Calculated properties

Formula; Symmetry; Case; Method; Remark; Result
Co; No. 225; cleavage along the (100) plane, cut between atomic planes 1.73 Å apart; DFT (PBEsol); -; "largest site magnetic moment with the two halves pulled rigidly apart by 1.05 Å 1.85 μ_B; largest site magnetic moment with the two halves pulled rigidly apart by 1.4 Å 1.87 μ_B; largest site magnetic moment with the two halves pulled rigidly apart by 1.9 Å 1.88 μ_B; largest site magnetic moment with the two halves pulled rigidly apart by 2.6 Å 1.87 μ_B; largest site magnetic moment with the two halves pulled rigidly apart by 3.6 Å 1.87 μ_B; largest magnetic moment on any atom after complete rigid separation 1.86 μ_B"
Rh; Fm-3m; free-standing 3.08 nm thick (111) film, 14 atomic layers; PBEsol on rescaled r2SCAN geometries; functionals differ widely on its moments; largest atomic moment, m_max 0.00 μ_B